Simulation summary

Q: What does HSE06 + SOC give for AgInZrS$_{4}$ (space group #74)?
A: The undoped electrical conductivity over relaxation time along the a axis at 900 K is 0.00094 ×10¹⁸ per Ω m s, the undoped conductivity σ along lattice vector b divided by scattering time τ at 900 K is 0.0011 ×10¹⁸ per Ω m s and the σ$_{cc}$/τ at zero doping and T = 900 K is 0.00084 ×10¹⁸ per Ω m s.

Task: estimate the r2SCAN+rVV10 and r2SCAN result for Cd2TeSe (space group P3m1).
Answer: Fröhlich polaron constant α of conduction electrons 0.332, electron polaron binding energy E$_{p}$ 7.6 meV, m*$_{pol}$ (electron) 0.098 m₀, hole polaron coupling constant (Froehlich alpha) 0.846, E$_{b}$ (hole polaron) 19 meV and m* (hole polaron) 0.82 m₀

Q: What does r2SCAN give for TaN (space group P-62m)?
A: The unscreened plasma energy ħω_pl is 3.2 eV, the RMS Fermi speed is 0.75 ×10⁶ m/s, the spin-summed Fermi-level DOS is 0.08 per eV per atom, the total e–ph coupling constant is 0.12, the λ$_{tr}$ is 0.13 and the phonon energy at which the cumulative transport electron-phonon coupling reaches half its total is 23 meV.

Q: What does HSE06 + SOC give for electrons in RbVO3 (space group Pbcm) (remark: The electrons are so heavy that they may hop rather than move in bands, which the calculation assumes)?
A: The thermopower at 600 K for a doping level of 1e+18 cm⁻³ is -814 μV/K, the thermopower at 600 K for a doping level of 1e+19 cm⁻³ is -616 μV/K, the thermopower at 600 K for a doping level of 1e+20 cm⁻³ is -418 μV/K and the thermopower at 600 K for a doping level of 1e+21 cm⁻³ is -223 μV/K.

Q: What does r2SCAN give for Ba$_{7}$Ti$_{2}$Nb$_{4}$O$_{21}$ (space group #166)?
A: The largest phonon frequency in the Brillouin zone is 857 cm^-1, the highest LO phonon frequency at Γ is 857 cm^-1, the mean phonon frequency is 315 cm^-1, the first-moment Debye temperature is 603 K, the largest gap in the phonon spectrum is 46 cm^-1 and the zero-point vibrational energy (ZPVE) is 58.5 meV atom⁻¹.

Q: What does r2SCAN+U and HSE06 give for Ce2Si2O7 (space group P21/c)?
A: The frequency of the highest polar LO mode is 1131 cm^-1.

Q: What does r2SCAN+rVV10 and r2SCAN give for Sr2Bi2Se5 (space group P-3m1)?
A: The position of the strongest infrared absorption band is 103 cm^-1, the integrated IR intensity (strongest peak) is 1149 km/mol, the combined IR intensity of all vibrational modes is 2807 km/mol and the frequency of the highest polar LO mode is 212 cm^-1.

Q: What does r2SCAN give for lead-tin yellow type I (Pb$_{2}$SnO$_{4}$) (space group #135) (at 600 K)?
A: The phonon thermal conductivity in the a direction inside one 100 nm grain is 1.0 W/(m·K), the single-grain lattice thermal conductivity κ$_{l}$ (b axis, 100 nm grain) is 1.0 W/(m·K) and the c-axis κ$_{ph}$ within one 100 nm crystallite is 2.0 W/(m·K).